HSE predicts that a (100) slab of AuIn3 (around 10 angstroms thick, outermost indium swapped out for tin) has a density of states within about 0.2 eV of the Fermi energy of 0.400 states/eV per atom. HSE gives a (100) slab of tetragonal ThRh2B2C in I4/mmm (slab thickness = 3.8 Å) (remark: doubtful) a density of states within about 0.2 eV of the Fermi energy of 0.310 states/eV per atom. r²SCAN predicts that a (010) slab of monoclinic TlCuTiTe3 in P2_1/m (slab thickness = 5.8 Å) has a density of states within about 0.2 eV of the Fermi energy of 0.539 states/eV per atom. r2SCAN+SOC gives a (100) slab of tetragonal NbCu2 in I4/mmm (slab thickness = 5.4 Å) a density of states within about 0.2 eV of the Fermi energy of 1.262 states/eV per atom. HSE gives a (001) slab of orthorhombic WIr2Al8 in Immm (slab thickness = 5.5 Å) a density of states within about 0.2 eV of the Fermi energy of 0.434 states/eV per atom. HSE12s gives the (110) surface of PtCu2Al in F-43m (8.4 Å film) (remark: doubtful) a density of states within about 0.2 eV of the Fermi energy of 0.234 states/eV per atom. DFT-LDA predicts that cubic MoCr in Pm-3m has a density of states within about 0.2 eV of the Fermi energy of 0.655 states/eV per atom and a Fermi velocity averaged over the Fermi surface of 4.863 10⁵ m/s. HISS gives the (110) surface of SrCaAuAg in F-43m (10.5 Å film) (remark: doubtful) a density of states within about 0.2 eV of the Fermi energy of 0.659 states/eV per atom. MS-B86bl predicts that tetragonal MgSc2Au2 in P4/mbm has a density of states within about 0.2 eV of the Fermi energy of 0.753 states/eV per atom. TM predicts that the (100) surface of LaIr2SnSb in P4/nmm (4.4 Å film) (remark: doubtful) has a density of states within about 0.2 eV of the Fermi energy of 0.480 states/eV per atom. HISS gives the (101) surface of Rh5Zn4Si in P4/mmm (11.6 Å film) a density of states within about 0.2 eV of the Fermi energy of 0.270 states/eV per atom. DFT-LDA gives rhombohedral Ga3Al2N3P2 in R3m a density of states within about 0.2 eV of the Fermi energy of 0.077 states/eV per atom. WC gives the (110) surface of CoNiAs in F-43m (9.5 Å film) a density of states within about 0.2 eV of the Fermi energy of 0.695 states/eV per atom. r²SCAN predicts that monoclinic La2RhGa in P2_1/m has a density of states within about 0.2 eV of the Fermi energy of 0.738 states/eV per atom. v2-sregTM predicts that a (10-10) slab of trigonal MgLaPd2Ge2 in P-3m1 (slab thickness = 3.7 Å) has a density of states within about 0.2 eV of the Fermi energy of 0.646 states/eV per atom. vdW-DF-cx gives orthorhombic Ti3ZnAl in Cmcm a density of states within about 0.2 eV of the Fermi energy of 1.002 states/eV per atom. WC gives trigonal W2RuNi2Si4 in P3m1 a density of states within about 0.2 eV of the Fermi energy of 0.424 states/eV per atom. MS1 gives a (001) slab of WCr2 (around 13 angstroms thick, outermost chromium swapped out for molybdenum) a density of states within about 0.2 eV of the Fermi energy of 0.746 states/eV per atom. WC predicts that tetragonal Hf4TaN4 in I4/m has a density of states within about 0.2 eV of the Fermi energy of 0.296 states/eV per atom. r2SCAN-L predicts that tetragonal Sc2ZrPd3 in P4/mmm has a density of states within about 0.2 eV of the Fermi energy of 0.884 states/eV per atom. SG4 gives a (010) slab of monoclinic Zr2IrZn in P2_1/m (slab thickness = 6.5 Å) a density of states within about 0.2 eV of the Fermi energy of 0.784 states/eV per atom. DFT-LDA predicts that Y2ScZn in P4mm has a density of states within about 0.2 eV of the Fermi energy of 1.317 states/eV per atom and a Fermi velocity averaged over the Fermi surface of 2.041 10⁵ m/s. EV93 gives monoclinic Ba2Cu2BiS5 in C2/m a density of states within about 0.2 eV of the Fermi energy of 0.543 states/eV per atom. GGA-PBEsol predicts that a (110) slab of orthorhombic Sc2Ag2Al in Cmmm (slab thickness = 8.4 Å) has a density of states within about 0.2 eV of the Fermi energy of 1.010 states/eV per atom. r²SCAN gives a (100) slab of orthorhombic Sc2Ru3In in Cmmm (slab thickness = 8.8 Å) a density of states within about 0.2 eV of the Fermi energy of 0.979 states/eV per atom. r2SCAN+SOC predicts that a (110) slab of cubic HfRhCuZn in F-43m (slab thickness = 8.7 Å) has a density of states within about 0.2 eV of the Fermi energy of 0.472 states/eV per atom. HSE06+D3(BJ) gives a two-dimensional (2D) nanosheet of monoclinic W2ReS3Se3 in Cm (2 ML) a density of states within about 0.2 eV of the Fermi energy of 0.201 states/eV per atom. GGA-PBEsol gives the (11-20) surface of Mg4Pt2GaGe in P-6m2 (10.9 Å film) (remark: doubtful) a density of states within about 0.2 eV of the Fermi energy of 0.399 states/eV per atom. DFT-LDA predicts that a (001) slab of ScHfAg (film thickness ca. 12 Å, Miller indices {001} in the underlying tetragonal lattice, Li substitution at the outermost Sc positions) has a density of states within about 0.2 eV of the Fermi energy of 0.966 states/eV per atom. BLYP predicts that tetragonal YPdAs2 in P4/nmm has a density of states within about 0.2 eV of the Fermi energy of 0.722 states/eV per atom. r²SCAN predicts that a (11-20) slab of hexagonal NbInS2 in P-6m2 (slab thickness = 6.6 Å) has a density of states within about 0.2 eV of the Fermi energy of 0.340 states/eV per atom. r2SCAN+rVV10 gives the (10-10) surface of YNi2Ge in P63/mmc (10.5 Å film) a density of states within about 0.2 eV of the Fermi energy of 0.639 states/eV per atom.